Computed values

SevenNet-0 (machine-learned potential) predicts that tetragonal LuO8V2Y in I-4, no. 82 has a single-crystal elastic constant C44 of 48.93 GPa, a VRH Poisson's ratio of 0.336, a longitudinal sound speed in the polycrystalline material of 6.095 km s⁻¹, a polycrystalline transverse sound velocity of 3.030 km s⁻¹ and a ΘD (elastic) of 443.3 K.
BEEF-vdW gives cubic LiPdSiY in F-43m, no. 216 a single-crystal elastic constant C44 of 51.51 GPa, a VRH Poisson's ratio of 0.317, a longitudinal sound speed in the polycrystalline material of 5.060 km s⁻¹, a polycrystalline transverse sound velocity of 2.620 km s⁻¹ and a ΘD (elastic) of 340.1 K.
PET-OMat-S (machine-learned potential) predicts that tetragonal Ga2NaRbSi2 in P4mm, no. 99 has a single-crystal elastic constant C44 of 6.16 GPa, a VRH Poisson's ratio of 0.247, a longitudinal sound speed in the polycrystalline material of 2.857 km s⁻¹, a polycrystalline transverse sound velocity of 1.657 km s⁻¹ and a ΘD (elastic) of 184.7 K.
DFT (PBEsol) predicts that tetragonal Ga2SnTe in I-42d, no. 122 has a single-crystal elastic constant C44 of 29.78 GPa, a VRH Poisson's ratio of 0.269, a longitudinal sound speed in the polycrystalline material of 3.702 km s⁻¹, a polycrystalline transverse sound velocity of 2.082 km s⁻¹ and a ΘD (elastic) of 223.0 K.
SevenNet-l3i5 (machine-learned potential) gives tetragonal BGa2LuRu2 in P4/mmm, no. 123 a single-crystal elastic constant C44 of 22.79 GPa, a VRH Poisson's ratio of 0.353, a longitudinal sound speed in the polycrystalline material of 4.645 km s⁻¹, a polycrystalline transverse sound velocity of 2.214 km s⁻¹ and a ΘD (elastic) of 297.7 K.
SevenNet-0 (machine-learned potential) gives Ba2Mg2As2O in I4/mmm (remark: doubtful: it relaxed to a cell whose proportions differ from the given one's by over 8%) a single-crystal elastic constant C44 of 28.49 GPa, a VRH Poisson's ratio of 0.313, a longitudinal sound speed in the polycrystalline material of 4.806 km s⁻¹, a polycrystalline transverse sound velocity of 2.509 km s⁻¹ and a ΘD (elastic) of 280.5 K.
DFT (r2SCAN) predicts that tetragonal AuRhZr in I4mm, no. 107 has a single-crystal elastic constant C44 of 61.14 GPa, a ħω_p (directional average) of 3.237 eV, an in-plane Drude plasma frequency of 3.457 eV, a Drude plasma frequency for light polarized along c of 2.746 eV, a mean ρ0 × λ over crystal directions of 15.72 10⁻¹⁶ Ω m² and a basal-plane ρλ of 13.70 10⁻¹⁶ Ω m².
PET-OMAD-S (machine-learned potential) predicts that trigonal CdO3Sr2 in P-3m1, no. 164 has a single-crystal elastic constant C44 of 48.92 GPa, a VRH Poisson's ratio of 0.311, a longitudinal sound speed in the polycrystalline material of 5.291 km s⁻¹, a polycrystalline transverse sound velocity of 2.769 km s⁻¹ and a ΘD (elastic) of 371.5 K.